## tetragonal PbTh2N2 [I4/mmm]
DFT-r2SCAN results
DOS at EF: 0.32 per eV per atom

## tetragonal NiAu2Zn4 [I4/mmm]
DFT-r2SCAN results
DOS at EF: 0.36 per eV per atom

## orthorhombic RaAsF [Cmcm]
r²SCAN+rVV10 results
DOS at EF: 0.18 per eV per atom

## tetragonal VRh3In2 [P4/mmm]
DFT-r2SCAN results
DOS at EF: 0.50 per eV per atom

## tetragonal FePd5P [P4/mmm]
DFT-r2SCAN results
DOS at EF: 0.26 per eV per atom

## monoclinic Ca3In2Sn4 [C2/m]
DFT-r2SCAN results
DOS at EF: 0.18 per eV per atom

## cubic UTl3 [Pm-3m]
DFT-r2SCAN results
DOS at EF: 0.61 per eV per atom

## orthorhombic CuScTiS4 [Imma]
DFT-r2SCAN results
DOS at EF: 0.030 per eV per atom

## CuSbAs2 [I-42d]
r²SCAN+rVV10 results
DOS at EF: 0.089 per eV per atom

## rhombohedral Na4LiCe3Se8 [R-3m]
r²SCAN+rVV10 results
DOS at EF: 0.89 per eV per atom

## orthorhombic La3Bi2Sb [Immm]
r²SCAN+rVV10 results
DOS at EF: 0.078 per eV per atom

## rhombohedral Ba3Au2In7 [R-3m]
DFT-r2SCAN results
DOS at EF: 0.50 per eV per atom

## YSn [Cmcm]
DFT-r2SCAN results
DOS at EF: 0.53 per eV per atom

## BaZnGe [P-6m2]
DFT-r2SCAN results
DOS at EF: 0.24 per eV per atom

## tetragonal WRu3 [I4/mmm]
DFT-r2SCAN results
DOS at EF: 0.80 per eV per atom

## tetragonal Sc2BiN [P4/nmm]
DFT-r2SCAN results
DOS at EF: 0.096 per eV per atom

## monoclinic TiIrZn3 [P21/m]
DFT-r2SCAN results
DOS at EF: 0.34 per eV per atom

## GeSi64 [P-43m]
DFT-r2SCAN results
DOS at EF: 0.25 per eV per atom

## monoclinic NiPt [C2/m]
DFT-r2SCAN results
DOS at EF: 0.97 per eV per atom

## tetragonal Rh2VGe [I4/mmm]
DFT-r2SCAN results
DOS at EF: 0.39 per eV per atom

## orthorhombic Y2Pd4Zn3 [Cmce]
DFT-r2SCAN results
DOS at EF: 0.38 per eV per atom

## tetragonal SrSc4Ni5 [P4/mmm]
DFT-r2SCAN results
DOS at EF: 0.59 per eV per atom

## NaSrFe2Cl8 [C2/m]
r²SCAN+U+rVV10 results
DOS at EF: 0.84 per eV per atom

## tetragonal Sc5Ni4Ru [P4/mmm]
DFT-r2SCAN results
DOS at EF: 0.59 per eV per atom

## tetragonal Zr9Ni11 [I4/m]
DFT-r2SCAN results
DOS at EF: 0.58 per eV per atom

## cubic Ca12Cu6Ga [Im-3]
DFT-r2SCAN results
DOS at EF: 0.76 per eV per atom

## hexagonal ZrS [P63/mmc]
DFT-r2SCAN results
DOS at EF: 0.42 per eV per atom

## hexagonal SrLa2In6 [P6/mmm]
DFT-r2SCAN results
DOS at EF: 0.53 per eV per atom

## La2CuN [Cmcm]
DFT-r2SCAN results
DOS at EF: 0.48 per eV per atom

## cubic MgTaRu2 [Fm-3m]
DFT-r2SCAN results
DOS at EF: 0.70 per eV per atom

## monoclinic Co3Sn4 [C2/m]
DFT-r2SCAN results
DOS at EF: 0.49 per eV per atom

## tetragonal Zr2TiAgN [P4/mmm]
DFT-r2SCAN results
DOS at EF: 0.44 per eV per atom